{"compound": "ordered Li0.2K0.4Rb0.4F", "space_group": "C2/m", "method": "GGA-PBEsol", "mean electron effective mass [m_e]": 0.55}
{"compound": "magnesium zinc aluminum oxide (MgZn2Al2O6)", "space_group": "R3m", "method": "r2SCAN+D3(BJ)", "remark": "doubtful: it includes the strain energy of another functional's geometry", "formation energy [eV/atom]": -2.56}